Calculated properties

| compound | symmetry | theory | calculated bandgap [eV] |
|---|---|---|---|
| SrHg2 | P6/mmm | r2SCAN+rVV10 | 0.00 |
| RuReLaSi2 | #119 | r2SCAN meta-GGA | 0.00 |